First-principles data

HSE run on V2NbTa2C5 (I4/mmm) (remark: doubtful: it includes the strain energy of another functional's geometry) finished: formation enthalpy = -0.60 eV per atom
GGA-PBEsol run on tetragonal lithium uranium nitride LiUN2(001) surface (I4_1/amd), 13.8-Å-thick slab finished: mean nearest-neighbor separation = 2.179 angstrom, film thickness (nucleus to nucleus) = 10.89 angstrom, smallest interatomic separation = 2.162 angstrom
rev-vdW-DF2 run on Ca2Pd6Sb (C2/m) finished: mean density of states in a window of roughly ±0.2 eV centred on EF = 0.474 states/eV per atom
r²SCAN+rVV10 run on GeSe2 (I-42d), S substituting for Se, 1 in 32 finished: calculated widest band gap in the vicinity of the Fermi level = 1.815 eV, calculated HOMO-LUMO energy gap ΔEHL = 1.815 eV; vs observed: undoped GeSe2 (amorphous): optical gap 2.24 eV (298 K, approximate)
r²SCAN run on monoclinic lithium lead niobium oxide Li11PbNb4O16 (P2) finished: calculated widest band gap in the vicinity of the Fermi level = 1.034 eV, calculated HOMO-LUMO energy gap ΔEHL = 0.847 eV
DFT-LDA run on hexagonal potassium scandium oxide KScO2 (P6_3/mmc), S_{O}, on 1 of 16 sublattice sites finished: calculated widest band gap in the vicinity of the Fermi level = 2.961 eV, calculated HOMO-LUMO energy gap ΔEHL = 2.961 eV
r²SCAN+rVV10 run on hexagonal hafnium nickel silicide HfNi6Si4 (P-6m2), V_{Si}⁰ (9-fold site), 33-atom supercell, referenced to the pure elements finished: defect formation energy = 2.97 eV
BEEF-vdW run on corundum-type V2O3 (R-3c), (10-11) surface, 6.0 Å film finished: workfunction = 4.32 eV; vs observed: V2O3 (R-3c): work function 4.9 eV (photoemission spectroscopy)